formula  symmetry  system  theory  remark  result
trigonal Sb2Br9  P-3m1  -  r2SCAN+rVV10  -  degree of current spin polarization (negative when minority-spin dominated) 0.00 %; rms group velocity of electrons at the Fermi energy 4.23 10⁵ m/s; minimum plasma frequency over all directions 0.75 eV; resistivity–MFP product 90.9 10⁻¹⁶ Ω m²; (ρλ)_min (best transport axis) 66.2 10⁻¹⁶ Ω m²; resistivity times electron mean free path along the axis where the product is largest 359.1 10⁻¹⁶ Ω m²
rhombohedral Th3PN3  R3m  -  r2SCAN meta-GGA  -  magnetic moment 0.00 Bohr magnetons per atom
Co2Si-type Sr2Ge  -  -  r2SCAN meta-GGA  -  bulk modulus K 30 GPa
MgCd4Se5  I-4  -  strained cells' stresses (r2SCAN+rVV10)  -  longitudinal elastic modulus (AMSET input) 73 GPa
tetragonal Zn4TeSe3  I-42m  -  r2SCAN+rVV10  -  calculated minimum direct band gap 1.74 eV
cubic yttrium scandium oxide (YSc3O6)  Ia-3  -  r2SCAN+rVV10  -  formation enthalpy -3.88 eV atom⁻¹
δ′-Ti2N  -  -  r2SCAN meta-GGA  -  photon-energy span of the hyperbolic band 0.00 eV; metric chroma (C*) 1; L* 78; a* 0.00; CIE 1976 colour parameter b* 1; smallest eigenvalue of the plasma frequency tensor 2.72 eV
orthorhombic cesium zirconium oxide (Cs2ZrO3)  Cmcm  -  PBE0  -  magnetic moment 0.00 Bohr magnetons per atom
cubic magnesium nickel oxide (Mg3NiO4)  Pm-3m  -  r2SCAN+U  -  Λ_50 (r2SCAN+U phonon BTE, 600 K) 78.0 nm; r2SCAN+U BTE 4ph share of heat-carrying phonon scattering at T = 600 K 12.3 %
Eu2SiS4  P21/m  -  r2SCAN meta-GGA  the magnetic order is undecided  magnetic moment 2.00 Bohr magnetons per atom
chalcopyrite SnBeAs2  -  -  a thermal average over PBEsol's bands (fitted to HSE06's, with spin-orbit coupling)  -  hole conductivity effective mass (HSE06 bands) 0.353 m_0
Ni4SnSb12  Im-3  -  r2SCAN meta-GGA  -  rms group velocity of electrons at the Fermi energy 4.83 10⁵ m/s; plasma frequency for light polarized along a 3.85 eV; b-axis plasma frequency 3.85 eV; Drude plasma frequency for E ∥ c 3.85 eV
CaGaSn  P63/mmc  -  r2SCAN meta-GGA  -  TD-DFT optical penetration depth δ_p at λ = 30.4 nm 21.8 nm; TD-DFT optical penetration depth δ_p at λ = 58.4 nm 117.4 nm; 30.4 nm reflectivity calculated with time-dependent DFT 0.58 %; 58.4 nm reflectivity calculated with time-dependent DFT 0.20 %
monoclinic calcium titanium oxide (Ca2Ti3O8)  C2/m  -  r2SCAN meta-GGA  -  magnetic moment 0.00 Bohr magnetons per atom
orthorhombic dysprosium platinum silicide (DyPt2Si)  Pnma  -  r2SCAN meta-GGA  -  intrinsic coherence length ξ_0 from r²SCAN 484 nm; clean-limit London penetration depth (r2SCAN) 86 nm; λ⟨ω²⟩ (r2SCAN) 157 meV²; r2SCAN logarithmically averaged phonon energy ħω_log 10.8 meV
xenotime-type ScPO4  -  -  r2SCAN with independent particles and HSE06's gap, where absorption reaches 1 per μm  by direct transitions alone, 0.31 eV above the indirect gap  threshold energy hν for an absorption coefficient of 1 per micron 7.01 eV
Cu2CdSiTe2S2  Fmm2  -  r2SCAN meta-GGA  -  r2SCAN-calculated ε_inf 8.75
orthorhombic AlCuSeS  I212121  -  HSE06 hybrid DFT  -  calculated band gap E_g 2.67 eV
cubic magnesium mercury selenide (Mg3HgSe4)  P-43m  -  HSE06 hybrid DFT  -  calculated minimum direct band gap 2.33 eV
Ag2MnGeSe4  I-4  -  r2SCAN meta-GGA  -  formation enthalpy -0.42 eV atom⁻¹
cubic praseodymium titanium oxide (Pr2Ti2O7)  Fd-3m  -  r2SCAN meta-GGA  4f levels left out  calculated band gap E_g 3.27 eV
monoclinic copper tantalum oxide (CuTaO3)  C2/m  temperature: 300  r2SCAN meta-GGA  -  c-axis lattice thermal conductivity at 300 K from the Boltzmann transport equation with r2SCAN 3.31 W/mK
Cu2MgGeSe4  I-4  -  r2SCAN meta-GGA  -  formation enthalpy -0.57 eV atom⁻¹
chalcopyrite BeGeP2  -  -  HSE06 with spin-orbit coupling where it matters, over all directions  -  CBM effective mass 0.43 m_0
tetragonal titanium niobium oxide (Ti2NbO6)  P42/mnm  (110) surface plane  r2SCAN meta-GGA  -  surface formation energy 0.68 J/m^2
alpha-VCuO3  R-3  (13-41) surface plane  r2SCAN meta-GGA  -  surface formation energy 0.47 J/m^2
BaZnGeSe4  Ama2  -  r2SCAN meta-GGA  -  electronic contribution to the dielectric constant 5.50; frequency of the lowest-lying optic mode at the zone centre 33 1/cm; highest zone-centre vibrational frequency including the LO shift 303 1/cm; largest eigenvalue of the static dielectric tensor 10.7
orthorhombic CdAg2SiS4  Pna21  (210) surface plane  r2SCAN meta-GGA  -  surface formation energy 0.29 J/m^2
rhombohedral yttrium iridium oxide (Y6IrO12)  R-3  -  r2SCAN meta-GGA  -  mean atomic volume 13.5 Å^3/atom
tetragonal palladium gold germanide (Pd8Au2Ge)  P4/mmm  -  r2SCAN, with independent particles  -  film extinction coefficient at 193 nm 1.53; film n at 193 nm 1.18
Cd2ZnS3  Cmc21  temperature: 300  Boltzmann equation in r2SCAN+rVV10  -  κ_l,avg (300 K, phonon BTE, r2SCAN) 7.75 W/mK; lattice thermal conductivity along the least conductive direction at 300 K (BTE, r2SCAN) 7.34 W/mK; κ_L,max/κ_L,min at 300 K (r2SCAN, BTE) 1.11; r2SCAN Boltzmann-equation mean phonon linewidth relative to frequency at 300 K 0.89 %; proportion of κ_L due to wave-like phonon tunnelling at 300 K (Boltzmann equation, r2SCAN) 1.11 %
Li2Zn3Ti6O16  P21  -  HSE06 hybrid DFT  -  formation enthalpy -2.76 eV atom⁻¹